Computed values

According to r2SCAN+rVV10, a Ga dangling bond with two As and one O back-bond near the Al2O3/Ga-terminated GaAs(001) interface (0.8 Å into the GaAs from interface 1, the upper cation-terminated (001) face of GaAs against Al2O3, total charge 0, reaction: among the atoms of Ga-H + H′2, a step that breaks Al-H and H-H and forms Ga-H and H-H) (remark: one path at one site in one model; not checked against measurements) has a final-state energy relative to the isolated neutral passivated site and gas-phase H2 of 0.56 eV. According to r²SCAN, a Si dangling bond (backed by two Si and one Ge, a centre of the Pb family) near the interface of SiO2 on Si0.5Ge0.5(001) strained to Si (0.9 Å into the Si0.5Ge0.5 from interface 1, total charge 0, reaction: Si-H + H′2 → Si-H′ + HH′) (remark: one path at one site in one model; the products have a lower arrangement; the same calculation in HSE06 missed its lab check) has a final-state energy relative to the isolated neutral passivated site and gas-phase H2 of 0.16 eV.